DFT results

Within r2SCAN+rVV10, orthorhombic PbCdI4(121) surface (space group Pnma, orthorhombic) is found to have a surface energy per unit area of 0.20 J/m².